Calculated properties

[RPBE//rev-vdW-DF2] the reaction (CH3)2NNH2* → CH3N(CH2)NH2* + H* on Mo/N-terminated β-Mo2N(001) (remark: not checked against measurements): reaction energy (each species adsorbed separately) = -0.30 eV
[HSE06+rVV10 on r2SCAN+rVV10 geometries] one Ca atom on free-standing monolayer 1H-MoS2 with two neighbouring empty S columns (remark: the same calculation in r2SCAN+rVV10 missed its lab check; a lower state that displaces an atom of the sheet isn't counted): binding energy (at its deepest site, against the free atom, positive if bound) = 4.41 eV, energy relative to an adatom on the pristine sheet (at its deepest site) = -2.87 eV
[r2SCAN on PBEsol geometries] TiSi in Pnma, randomly placed Ti vacancies, 6.2 per 100 lattice sites, or 12% of the Ti sites: rough share of the projected density of states at the Fermi level (on Ti) = 92 %, rough share of the projected density of states at the Fermi level (on Si) = 8 %
[transition-state theory on rev-vdW-DF2//r2SCAN+rVV10] bare Mo(110) surface, Mo(CO)6 adsorbed on a full inhibitor layer of pyrrole (bound by pyrrole → C4H4N* + ½ H2; 4.6 per nm²), 1.54 nm² surface unit cell (remark: not checked against measurements; with estimated vibrations): Arrhenius activation energy of molecular desorption (250 °C) = 0.37 eV, log10 of the rate constant of molecular desorption in s⁻¹ (150 °C) = 12.0, log10 of the rate constant of molecular desorption in s⁻¹ (250 °C) = 12.9
[transition-state theory on r2SCAN+rVV10] H-terminated 4H-SiC(0001) with bilayer steps, reaction SiH2(g) + H* → SiH3* (insertion in a surface bond) at a surface C atom at a step's edge, surface cell area 2.62 nm² (remark: not checked against measurements; a barrierless path may exist; a structure isn't fully relaxed): log10 of the rate of crossing the barrier in s⁻¹ (from the gas at 1 Torr, per free site, 1100 °C) = 1.3, log10 of the rate of crossing the barrier in s⁻¹ (from the gas at 1 Torr, per free site, 1350 °C) = 1.6, log10 of the rate of crossing the barrier in s⁻¹ (from the gas at 1 Torr, per free site, 1600 °C) = 1.8
[one-shot HSE06 on r2SCAN+rVV10 orbitals and geometries] a free-standing (100) film of 2 cation layers cut from non-polar orthorhombic (Pbcn) ZrO2, indexed on a 5.0 × 5.6 × 5.2 Å cell, bare (remark: not checked against measurements): energy of the crystal that it was cut from relative to the bulk monoclinic (P21/c) phase = 108.6 meV per cation
[transition-state theory on r2SCAN+rVV10] amorphous Si3N4 with 4.3×10¹⁴ cm⁻² NH2 and 4.3×10¹⁴ cm⁻² NH, reaction N-H* + HfCp2Me2 → N-Hf(C5H5)2Me* + CH4 (HfCp2Me2 = bis(cyclopentadienyl)dimethylhafnium) at a full inhibitor layer of acetic acid (bound by AcOH + NH2* → C2H3O2* + NH3; 4.3 per nm²), 1.16 nm² supercell, gas pressure 10 Pa (remark: not checked against measurements; from a constrained structure, not a true saddle; its edge-sharing tetrahedra may be unusually reactive; one patch of a glass that a learned potential made; the slab has a lower form; with estimated vibrations): log10 of the net rate per site in s⁻¹, ignoring competing reactions (150 °C) = -15.3, log10 of the net rate per site in s⁻¹, ignoring competing reactions (250 °C) = -13.0, log10 of the net rate per site in s⁻¹, ignoring competing reactions (350 °C) = -11.4
[r2SCAN+rVV10] bare W(110) surface, Mo(C6H6)2 adsorbed on a full inhibitor layer of acetic acid (bound by AcOH → C2H3O2* + ½ H2; 7.4 per nm²), 1.48 nm² surface unit cell: shortest distance from the molecule's C to an inhibitor's H = 2.81 Å, height of the precursor's Mo above the undisturbed layer's top heavy atom = 4.8 Å, net Bader charge of the adsorbed molecule = 0.02 e
[harmonic transition-state theory on optB88-vdW//rev-vdW-DF2] Al(CH3)3Br* → Al(CH3)2Br* + CH3* on Al-terminated γ-TiAl(110) (remark: the same calculation in rev-vdW-DF2 missed its lab check on barriers): log10 of the forward rate constant in s⁻¹ (200 °C) = 4.8, log10 of the forward rate constant in s⁻¹ (300 °C) = 6.0, log10 of the forward rate constant in s⁻¹ (400 °C) = 6.8, log10 of the backward rate constant in s⁻¹ (300 °C, per site at unit coverages) = 2.6
[harmonic transition-state theory on rev-vdW-DF2] SiHCl3(a) → SiHCl2(a) + Cl(a) step on the C49-TiSi2(021) slab terminated by Si (bulk cell with a < c < b) (remark: this method missed its lab check on barriers; a lower path, on which other bonds change too, may exist; the saddle is mainly another motion than the bond's breaking; further bonds break past the saddle): log10 of the forward rate constant in s⁻¹ (200 °C) = 7.7, log10 of the forward rate constant in s⁻¹ (300 °C) = 8.5, log10 of the forward rate constant in s⁻¹ (400 °C) = 9.0, log10 of the backward rate constant in s⁻¹ (300 °C, per site at unit coverages) = -1.8, log10 of the reaction probability per collision from the gas (300 °C) = -4.8
[scalar-relativistic r2SCAN] isolated neutral Na–Tc diatomic system, lowest electronic state obtained, classical binary collision, repulsive part of the potential only, energy in the centre-of-mass frame (remark: not checked against measurements): momentum-transfer cross section (at 100 eV) = 3.43 Å², momentum-transfer cross section (at 300 eV) = 1.94 Å², momentum-transfer cross section (at 1000 eV) = 0.960 Å², momentum-transfer cross section (at 3000 eV) = 0.453 Å²
[hybrid DFT (HSE06)] rutile TiO2 in P42/mnm, Ga on Ti's site, charge +1, spin 1, about Cs symmetry, nucleus: O with 2 Ti at 1.89 to 1.99 Å and 1 Ga at 1.97 Å, 2.77 Å from the atom with the most spin, mean of 2 alike: principal ¹⁷O hyperfine value (smallest in size) = -0.06 MHz, principal ¹⁷O hyperfine value (middle in size) = -3.85 MHz, principal ¹⁷O hyperfine value (largest in size) = -5.32 MHz, core-polarization part of the isotropic ¹⁷O hyperfine coupling = 2.22 MHz
[DFT (r2SCAN)] an extra O atom in amorphous Mo2C, in one cell, at the most stable site, with nearby atoms Mo 2.03, Mo 2.05, Mo 2.09, Mo 2.10 Å away (remark: a learned potential made the glass): vibrational frequency of O in the fixed host (lowest of three modes) = 377 cm⁻¹, vibrational frequency of O in the fixed host (middle of three modes) = 550 cm⁻¹, vibrational frequency of O in the fixed host (highest of three modes) = 632 cm⁻¹
[hybrid DFT (HSE06)] wurtzite AlN with B on 6.25% of the cation sites, stress-free, one quasi-random Al45B3N48 cell (remark: the same calculation in r2SCAN+rVV10 missed its lab check): electromechanical coupling kt² = 6.2 %
[DD-PBE0] (O2)_i in a-GaZnO (Ga:Zn = 1:5), averaged over void-adjacent sites (remark: a learned potential made the glass; not checked against measurements, and a related check on crystals missed): transition level below conduction band (0/-2) = 1.32 eV, transition level below conduction band (0/-1) = 1.44 eV, transition level below conduction band (-1/-2) = 1.14 eV
[r2SCAN-D4//PBE0-D3(BJ)] the gas-phase reaction Li(Me-amd) + H2O → Li(OH) + HMe-amd, Me-amd: N,N'-dimethylacetamidinato (remark: not checked against measurements; the saddle lies below the separated products; the reactants first form a complex; the barrier from the reactants' complex may be much higher): activation enthalpy at 298 K (one step, from separated reactants) = -73.7 kJ/mol